First-principles data

Compound & System & Method & Remark & Result \\
\hline
Si (silicon) & nitrogen–vacancy pair, charge 0, Cs symmetry, local vibrational mode: the highest of 2 & r²SCAN & - & ν_harm 673 cm^-1; vibrational wavenumber in the harmonic approximation using a cell with 64 sites and a single k point 668 cm^-1; ν̃_harm (¹⁴N → ¹⁵N at the defect's N) 655 cm^-1 \\
(101) surface of α-cristobalite SiO2 with 4.9 Q³ silanols/nm² & band of the bend of CH bonded to two C and Hf (the 6th highest in wavenumber of 6 such; 3 modes per cell) at the reacting site after the step O-H* + HfCp(NMe2)3 → O-Hf(C5H5)(NMe2)2* + HNMe2, 1.6 nm² cell & PBEsol & such values missed their lab check in r2SCAN+rVV10; the product may have lower forms & intensity-weighted harmonic frequency ΣI_iω_i/ΣI_i 792 cm^-1 \\